Simulation summary

Within GGA-PBEsol, orthorhombic LaYCu2Hf4N8 (Amm2) is found to have a speed of sound (shear waves, polycrystal) of 3.550 km s⁻¹ and an elastic Debye temperature θ_D of 511.1 K.
A two-dimensional crystal of monoclinic Ta2W3S8Se2 (Cm) (layer number N = 1) was studied in rVV10, where its E_f equals -0.82 eV/atom.
Within HSE06 hybrid DFT, a neutral tungsten antisite on the rhodium site in orthorhombic WIr2Rh (Amm2) (32-atom supercell, referenced to the pure elements) (remark: doubtful: it includes the strain energy of another functional's geometry) is found to have a formation enthalpy of 0.27 eV.
A (010)-oriented surface of orthorhombic Au3Sb2 (Ibam) (5.7 Å slab) was studied in GGA-PBEsol, where its specific surface energy equals 0.57 J m⁻².
Within HSE06 hybrid DFT, orthorhombic IrPTe (Pbca) is found to have a computed smallest direct gap of 1.748 eV.
A two-dimensional crystal of monoclinic In3GaTeSe3 (Pm) (thickness of 2 layers) was studied in HSE06+D3(BJ) (remark: doubtful), where its CBM depth below vacuum equals 3.81 eV.
Within r²SCAN+D3(BJ)-ATM, a neutral tantalum monovacancy (site 2 of 2) in monoclinic TaNbP2 (C2) (36-atom supercell, referenced to the pure elements) (remark: doubtful) is found to have a formation enthalpy of 4.75 eV.
cubic NiAu7 (Fm-3m) was studied in MS-PBEl (remark: doubtful), where its mean density of states in a window of roughly ±0.4 eV centred on E_F equals 0.530 states/eV per atom.
Ge substituting for Ga in AgGa2AsSe2 (I-4m2) (1 in 10) was studied in r2SCAN meta-GGA, where its cell length a equals 4.014 Å, its unit-cell edge length c equals 18.21 Å, its average bond length at the dopant site (4 nearest neighbors) equals 2.522 Å and its volume change per atom equals 0.953 %.
Within r2SCAN meta-GGA, a neutral niobium monovacancy (site 3 of 5) in tetragonal Nb14VPt (P4/mmm) (calculated in a cell of 32 atoms) is found to have an avg. 1NN radial relaxation around the defect (+ outward, − inward) of -0.104 Å and a displacement d_max of the most displaced host atom of 0.106 Å.
tetragonal V4MoMn5 (P4/mmm) was studied in GGA-PBEsol, where its bulk modulus B equals 269 GPa.
A (11-20)-oriented surface of rhombohedral Ag6Cu (R-3m) (4.3 Å slab) was studied in r2SCAN meta-GGA, where its work function φ equals 4.33 eV.
Substitutional cadmium on the indium site (site 1 of 3) in orthorhombic In3NAsSb (Imm2) (1 of 15 replaced) was studied in r²SCAN+SOC, where its mean density of states in a window of roughly ±0.4 eV centred on E_F equals 0.136 states/eV per atom.
Pb substituting for Sn (next to 4 S and 2 Se) in a sheet of HfSn2S3Se3 (16.7% Pb) was studied in HSE06 hybrid DFT, where its thickness excluding van der Waals radii equals 3.105 Å, its average bond length at the dopant site (6 nearest neighbors) equals 2.715 Å and its ΔA_atom/A_atom equals 0.911 %.
A neutral silver antisite on the tin site (5-fold site) in tetragonal Ba2Ag4Sn3Bi (P-4m2) (calculated in a cell of 30 atoms) was studied in DFT-LDA, where its mean density of states in a window of roughly ±0.4 eV centred on E_F equals 0.448 states/eV per atom.
Within GGA-PBEsol, a (110)-oriented surface of chalcopyrite copper gallium ditelluride (I-42d) (4.2 Å slab) is found to have a CBM depth below vacuum of 3.80 eV.
Within DFT-LDA, orthorhombic In4Al3Sb7 (Imm2) is found to have a computed energy gap between occupied and unoccupied states of 0.153 eV.
Within GGA-PBEsol, rhombohedral Ta2CrRu3 (R-3m) is found to have a mean density of states in a window of roughly ±0.4 eV centred on E_F of 1.034 states/eV per atom.
A neutral P vacancy (site 1 of 3) in In7GaP3As5 (P1) (32-atom cell, from the pure elements) was studied in HSE06 hybrid DFT (remark: doubtful: it includes the strain energy of another functional's geometry), where its formation enthalpy equals 2.89 eV.
Within DFT-LDA, L12 Fe3Ga is found to have a mean density of states in a window of roughly ±0.4 eV centred on E_F of 0.839 states/eV per atom, a spin polarization near E_F of -12.77 % and a largest on-site spin moment of 2.205 Bohr magnetons. As measured, Fe3Ga (Fm-3m) has an ordered moment of 1.5 μB (for Fe, 298 K, site A).
A neutral Cl interstitial in VH4O2Cl2 (C2/m) (45-atom cell) was studied in GGA-PBEsol (remark: not the ground state; doubtful: the cell isn't fully relaxed), where its total spin magnetic moment of the cell equals 14 Bohr magnetons and its largest on-site spin moment equals 2.171 Bohr magnetons.
Within r2SCAN meta-GGA, monoclinic Cd4SeTe2S (Pm) is found to have a harmonic mean of the directional hole effective masses of 0.215 m_0, an arithmetic mean of the Voigt and Reuss shear moduli of 14.85 GPa, an aggregate Young's modulus Y (VRH) of 40.26 GPa, a formation energy referenced to the Amm2 phases of Cd4SeTe3 and Cd4SeS3 of 26.23 meV atom⁻¹, a ν_VRH of 0.355 and a longitudinal acoustic velocity (polycrystalline average) of 3.485 km s⁻¹.
Within HSE06 hybrid DFT, monoclinic Cs2BeO2 (C2/m) is found to have a cell length a of 12.47 Å, a unit cell dimension b of 5.984 Å, a unit-cell edge length c of 8.645 Å, a crystal density of 4.344 g/cm^3, a mean nearest-neighbor separation of 2.052 Å and a cell angle beta (conventional cell) of 133.3 degrees.
A sheet of PtPd2Te3Se3 (R3) (1 layer) was studied in rVV10 (remark: doubtful), where its CBM depth below vacuum equals 4.34 eV.